{"compound": "GaAs(110) with all Ga on-top sites singly occupied by OH and all As on-top sites by H", "system": "band of the O-H stretch of OH bonded to Ga (the higher in wavenumber of 2 such; one mode per cell) at the reacting site after the step O-H* + SiMe3(NMe2) → O-SiMe3* + HNMe2, 1.4 nm² cell", "method": "r2SCAN+rVV10", "remark": "the product may have lower forms", "mean bond distance of the stretching bonds [angstrom]": 0.963, "k∥ (Cartesian, interatomic, along the bond) [eV/Å²]": 49.5}